Calculated properties

We ran DD-PBE0 on HSE06 geometries on a Ta atom occupying a Ga lattice site (Ta$_\text{Ga}$) in cubic gallium phosphide (charge 0, spin 1, about Td symmetry, nucleus: P with 4 Ga at 2.35 to 2.36 Å, 5.96 Å from the atom with the most spin, mean of 12 alike) (remark: the isotropic part lacks core polarization) and found that its isotropic hfcc a(³¹P) is 6.07 MHz and its ³¹P anisotropic hyperfine coupling constant b (A∥ = a + 2b) is 0.77 MHz.